At the r2SCAN+rVV10 level, monoclinic GaNbWS5 (space group Pm, monoclinic) shows a mass density of 5.29 g/cm^3, a decomposition energy (negative if stable) of 55 meV/atom, an E_coh per atom of 5.17 eV atom⁻¹ and a DOS at EF of 0.22 per eV per atom.